Computed values

When Ti on Si's site at the single Shockley stacking fault (3,1) on (0001) in SiC (space group P63mc) (4H polytype, Zhdanov numbers counted towards the Si face, charge 0) is calculated with HSE06 on r2SCAN geometries (VASP) (remark: not checked against measurements), the segregation energy E_seg from a cubic site in the bulk to the site nearest the stacking-fault plane (negative values indicate attraction) is 0.093 eV and the E_seg at the lowest-energy site near the fault (referenced to the cubic site in the bulk, negative means bound) is -0.015 eV. When K at an interstitial site in GeSi₃ (space group P4̄m2, No. 115) (ordered phase of the alloy) is calculated with hybrid DFT (HSE06) (remark: a lower state may be missing; this method missed its lab check), the maximum stable charge state is 1 e and the lowest value of q among the stable charge states is 0.00 e. When the recoil ejection of Ge(SH) from the surface of Ge(100)-(2×1), with one SH and one H on each dimer, and every SH on the same side of the row (6.926 eV center-of-mass recoil of Ge(SH) along the outward normal, with its Ge atom 2.38 Å below the highest atom and 3 Ge-Ge bonds to the substrate, cell area 1.28 nm², T = 0 K, one trajectory) is calculated with r2SCAN molecular dynamics, the local moment μ(Ge(SH)) (within atomic spheres, t = 16.19 fs) is 0.00 μB, the local moment μ(Ge(SH)) (within atomic spheres, t = 31.59 fs) is 0.00 μB, the local moment μ(Ge(SH)) (within atomic spheres, t = 51.39 fs) is 0.00 μB, the local moment μ(Ge(SH)) (within atomic spheres, t = 73.39 fs) is 0.10 μB, the local moment μ(Ge(SH)) (within atomic spheres, t = 101.99 fs) is 0.00 μB and the local moment μ(Ge(SH)) (within atomic spheres, t = 134.12 fs) is 0.00 μB. When Co(CH3CH(CH3)NC(CH3)NC(CH3)CH3)(iPr-amd) adsorbed on Co/Si-terminated CoSi(100) (iPr-amd: N,N'-diisopropylacetamidinate) is calculated with rev-vdW-DF2 (remark: some starts fell apart, so it may be short-lived), the longest Co-N bond length in the adsorbate is 1.94 Å and the longest C-N bond length in the adsorbate is 1.50 Å. When the reaction [C5H9O2]* + HfCp(NMe2)3 → NMe2* + [C5H9O2]Hf(C5H5)(NMe2)2* (HfCp(NMe2)3 = (cyclopentadienyl)tris(dimethylamido)hafnium) at a full inhibitor layer of pivalic acid (bound by tBuCOOH + OH* → C5H9O2* + H2O; 3.3 per nm²) on amorphous HfO₂ surface bearing 6.7 OH groups per nm² (1.19 nm² supercell) is calculated with ωB97M-V//r2SCAN+rVV10 (remark: not checked against measurements; from a constrained structure, not a true saddle; one patch of a glass that a learned potential made), the saddle-point energy relative to the isolated reactants is 1.78 eV and the reaction barrier from the adsorbed state is 2.54 eV. When the electron-induced dipolar dissociation of gaseous GeHF₂ into H⁻ and GeF₂⁺ is calculated with CCSD(T)//ωB97X-D3(BJ) (remark: not checked against measurements), the reaction threshold energy from thermochemistry at 0 K is 11.87 eV. When the reaction CH2CCHC(CH2)O* → CH2CCHCCH2* + O* on Mo(111) is calculated with RPBE//rev-vdW-DF2, the activation energy (E_a) relative to the adsorbed reactant state is 0.77 eV. When WSi₂ (C11b) (211) twin boundary with Cl on W sites (one segregated atom for every 0.85 nm² of boundary) is calculated with RPBE (remark: not checked against measurements), the Rice-Wang embrittlement energy per solute atom, signed negative for embrittlers and positive for cohesion enhancers, solute at its lowest-energy site on either fracture surface is -5.04 eV. When [Pt(OH)(H₂O)₃]+ (solvent: water) (singlet, square-planar structure) is calculated with ωB97M-V/SMD//B3LYP-D4 with no outer waters, the Wiberg bond order of the Pt–hydroxide bond is 0.57, the lowest Pt–H2O bond order (Wiberg) is 0.28 and the highest WBI among the Pt–H2O bonds is 0.36. We ran B2GP-PLYP-D3(BJ)//ωB97X-D3(BJ) on the gas-phase dissociative ionization e⁻ + RhMe(CO)3 → RhMe(CO)2 + CO⁺ + 2 e⁻ (remark: not checked against measurements) and found that its reaction threshold energy from thermochemistry at 0 K is 15.60 eV. We ran ωB97M-V//ωB97X-D3(BJ) on the gas-phase ion-pair formation e⁻ + Rh(MeCp)(C4H6) → Rh(C4H6)⁺ + MeCp⁻ + e⁻ (ligand: butadiene) (remark: not checked against measurements) and found that its reaction threshold energy from thermochemistry at 0 K is 8.85 eV. We ran DFT (r2SCAN) on an O atom (bonded to 3 In; to 4 In without the defect; 2.93 Å from the defect) at an O vacancy holding one H (charge +1; as H on metal; the missing O was bonded to 2 In and 1 Ga; nearest metals Ga at 1.8 Å, In at 2.3 Å, In at 2.4 Å, Ga at 3.3 Å and In at 3.4 Å) in underdense amorphous InGaZnO₄ of density 5.24 g/cm³ (remark: not checked against measurements; a learned potential made the glass; without the cell's charged background, about 0.2 eV higher per unit of positive charge; with the core hole its sign may differ) and found that its O 1s BE shift (initial state only) vs. mean O BE of the defect-free film is -0.23 eV and its initial-state O 1s core-level binding energy shift relative to the same atom in the defect-free structure is -0.23 eV. When a C atom (bonded to 3 H and C) of intact adsorbed EtSH on Co(0001) (clean surface) (adsorbed at a surface density of 1.19 × 10¹⁴ per cm²) is calculated with r2SCAN+rVV10 (remark: at best metastable, as a reacted form is lower), the d_C-H is 1.09 Å, the interatomic distance between bonded C atoms is 1.51 Å and the vertical distance above the highest heavy atom of the adsorbate-free surface is 3.8 Å. We ran HSE06 on r2SCAN+rVV10 geometries on polar Pca2₁ ZrO₂ with cation-site fractions of 6.25% La and 6.25% Nb (stress-free, single Zr₂₈La₂Nb₂O₆₄ special quasirandom structure, collective polarization reversal through the Pbcm intermediate with oxygen crossing the cation planes) and found that its theoretical bandgap energy (at the transition state) is 4.69 eV. We ran HSE06 on r2SCAN+rVV10 geometries on strontium- and titanium-codoped wurtzite GaN, with 12.5% and 12.5% of cation sites occupied, respectively (zero stress, single Ga₃₆Sr₆Ti₆N₄₈ SQS, lowest-energy unconstrained switching path found, 48 f.u. reversed) and found that its theoretical bandgap energy (at the transition state) is 2.30 eV. We ran ωB97M-V//r2SCAN+rVV10 on Cr(CO)₆ on H-terminated Si₀.₅Ge₀.₅(100)-(2×1), with one H per dimer atom (non-dissociative adsorption, θ = 0.82 nm⁻²) (remark: not checked against measurements; one random arrangement of the alloy) and found that its binding energy to the surface (negative if bound) is -0.50 eV.